Calculated properties

According to r²SCAN, a nearest-neighbor B_In–Hᵢ pair in cubic InP (F4̄3m) (charge -1, C3v symmetry, local vibrational mode: the 3rd highest of 7 found about its light atoms, 2-fold degenerate) (remark: the defect has a further local mode, which wasn't calculated) has a harmonic vibrational frequency of 530 cm-1, a harmonic vibrational frequency (64-site supercell, single k-point) of 537 cm-1 and a harmonic wavenumber ν̃ after ¹¹B → ¹⁰B isotope substitution of the defect boron atom of 551 cm-1.
At the rev-vdW-DF2 level, the band of the antisymmetric C-H stretch of CH3 bonded to C (the higher in wavenumber of 2 such; one mode per cell) at the reacting site after the step ZnEt2 → ZnEt* + Et* on (2×2)-O/Ru(0001), 0.25 ML in hcp hollow sites (1.0 nm² surface cell) (remark: such values missed their lab check in r2SCAN+rVV10; the product may have lower forms) shows a harmonic frequency of 3033 cm-1.
According to r²SCAN, Ti on Hf's site next to interstitial H in HfO2 (Pca21) (charge -2, C1 symmetry, local vibrational mode: the 3rd highest of 3) has a harmonic vibrational frequency of 1113 cm-1 and a harmonic frequency with the defect's H replaced by D of 843 cm-1.
At the r²SCAN level, a nearest-neighbor N_O–Liᵢ pair in zincite (ZnO) (charge 0, Cs symmetry, local vibrational mode: the highest of 6, shared by the defect's Li and N) (remark: its lab check passed, but had no case like this) shows a harmonic vibrational frequency of 667 cm-1, a localised-mode wavenumber in the harmonic approximation for ¹⁵N rather than ¹⁴N on the defect's N site of 654 cm-1 and a harmonic frequency with ⁶Li replacing ⁷Li at the defect's Li site of 686 cm-1.
According to rev-vdW-DF2, the band of the symmetric Zn-O stretch of O bonded to Al and three Zn (mixed with the motion of the slab's own bonds; one mode per cell) at the reacting site before the step AlMe2* → AlMe* + Me* (earlier: AlMe3 monomer dissociates at its bond to Me) on bare amorphous InGaZnO4 (1.2 nm² cell) (remark: such values missed their lab check in r2SCAN+rVV10; one small patch, and a learned potential made the glass; less sure, as it couples to atoms that were held) has a harmonic frequency of 504 cm-1.
At the rev-vdW-DF2 level, the band of the bend of CH bonded to two C and Hf (mixed with the C-C stretch of CH bonded to two C and Hf; skeletal bend at Hf bonded to six C and two O; the 4th highest in wavenumber of 7 such; one mode per cell) at the reacting site after the step O-H* + Hf(MeCp)2Me(OMe) → O-Hf(MeCp)Me(OMe)* + MeCpH on SiO₂(101) (α-cristobalite, 4.9 single silanols/nm²) (1.6 nm² surface cell) (remark: such values missed their lab check in r2SCAN+rVV10; the product may have lower forms) shows a harmonic frequency of 929 cm-1.
At the PBEsol level, the band of the antisymmetric Ge-H stretch of GeH3 bonded to Ge (2 modes per cell) at the reacting site after the step Ge2H6(g) → Ge2H5* + H* (at the two atoms of one dimer (bare Si and bare Ge)) on otherwise hydrogen-saturated 2×1 silicon (001) surface (2.4 nm² surface cell) (remark: the product may have lower forms) shows a harmonic band position averaged over modes with intensities as weights of 2088 cm-1.
According to RPBE at r2SCAN's lattice, F_Te in zincblende CdTe (F4̄3m) (charge +1, C2v symmetry, local vibrational mode: the highest of 2, an asymmetric Cd-F-Cd stretch) has a harmonic vibrational frequency (64-site supercell, single k-point) of 280 cm-1.
According to PBEsol, the band of the Hf-O stretch of O bonded to Hf and three La (mixed with the skeletal bend at La bonded to eight O; one mode per cell) at the reacting site after the step O-HfCl3* + H2O → O-HfCl2(OH)* + HCl (earlier: HfCl4 binds at O-H and loses Cl as HCl) on hydroxylated (0001) face of La₂O₃ in the hexagonal phase with an areal density of 10.0 OH per nm² (1.2 nm² surface cell) (remark: such values missed their lab check in r2SCAN+rVV10; one of several forms of this termination; the product may have lower forms) has a harmonic frequency of 642 cm-1.
According to rev-vdW-DF2, the band of the symmetric C-H stretch of CH2 bonded to C and Ir (one mode per cell) at the reacting site after the step ZnEt* → Zn* + Et* (earlier: ZnEt2 dissociates at its bond to Et) on pristine Ir(111) slab (1.0 nm² surface cell) (remark: such values missed their lab check in r2SCAN+rVV10; the product may have lower forms) has a harmonic frequency of 2917 cm-1.
According to r2SCAN+rVV10, the band of the in-plane vibration of H bonded to three Mo (mixed with the up-and-down vibration of H bonded to three Mo; the higher in wavenumber of 2 such; one mode per cell) at the reacting site after the step NMe2* → MeN=CH2* + H* (earlier: NMe2 is adsorbed alone) on pristine Mo(110) slab (1.1 nm² surface cell) (remark: such values missed their lab check in r2SCAN+rVV10; the product may have lower forms) has a harmonic frequency of 822 cm-1 and a harmonic freq. (deuterated, H → D) of 583 cm-1.
According to PBEsol at r2SCAN's lattice, a nearest-neighbor F_O–Si_Y pair in cubic Y₂O₃ (charge -2, C1 symmetry, local vibrational mode: the 2nd highest of 2 found about its light atoms, mainly a stretch of O-Si) (remark: its lab check passed, but had no case like this; the structure may be metastable in r2SCAN; may lie within the host's longitudinal optical band) has a harmonic vibrational frequency of 608 cm-1.
According to HSE06 at r2SCAN's lattice, a nearest-neighbor B_Ga–Nᵢ pair in wurtzite GaN (P6₃mc) (charge +2, Cs symmetry, local vibrational mode: the 2nd highest of 11) has a harmonic vibrational frequency of 1141 cm-1.
At the PBEsol at r2SCAN's lattice level, Al on Si's site next to Ti on Hf's site in HfSiO4 (I41/amd) (charge -1, Cs symmetry, local vibrational mode: the highest of 2, in a phonon gap) (remark: its lab check passed, but had no case like this) shows a harmonic vibrational frequency of 815 cm-1.
At the r²SCAN level, Al on Ge's site next to N on Ge's site in diamond-cubic Ge (Fd-3m) (at the measured lattice, charge 0, C3v symmetry, local vibrational mode: the 3rd highest of 4, shared by the defect's N and Al, 2-fold degenerate) shows a harmonic vibrational frequency of 325 cm-1, a harmonic vibrational frequency (64-site supercell, single k-point) of 330 cm-1 and a localised-mode wavenumber in the harmonic approximation for ¹⁵N rather than ¹⁴N on the defect's N site of 324 cm-1.
At the rev-vdW-DF2 level, the band of the symmetric N-H stretch of hydrogen-bonded NH2 bonded to Si (one mode per cell) at the reacting site after the step Ru(chd)(CO)3 → Ru(chd)(CO)2* + CO (chd = 1,3-cyclohexadiene) on β-phase Si₃N₄ (0001) surface with areal densities of 6.0 NH₂/nm² and 6.0 NH/nm² (1.5 nm² surface cell) (remark: such values missed their lab check in r2SCAN+rVV10; the product may have lower forms) shows a harmonic frequency of 3432 cm-1.
At the PBEsol level, the band of the O-H stretch of hydrogen-bonded OH bonded to two Al (the lower in wavenumber of 2 such; one mode per cell) at the reacting site after the step O-H* + SiPh(OMe)3 → O-SiPh(OMe)2* + MeOH on hydroxylated α-Al2O3(0001), with 15.3 bridging OH per nm² (1.4 nm² cell) (remark: such values missed their lab check in r2SCAN+rVV10; the product may have lower forms) shows a harmonic frequency of 3401 cm-1.
According to PBEsol, O on Se's site next to a vacancy of W in 2H-WSe2 (P63/mmc) (2H polytype, at the measured lattice, charge -1, Cs symmetry, local vibrational mode: the 3rd highest of 4) (remark: the ground state's spin is unsure; may lie within the host's longitudinal optical band) has a harmonic vibrational frequency of 303 cm-1.